- a free-standing (110) film of 4 cation layers cut from monoclinic (P21/c) HfO2, bare: r2SCAN+rVV10 (remark: not checked against measurements) mean bond length of surface oxygen with 2 cation neighbours 1.98 Å, average Bader charge of 2-fold coordinated surface O -1.24 e, mean bond length of surface oxygen with 3 cation neighbours 2.10 Å, average Bader charge of 3-fold coordinated surface O -1.31 e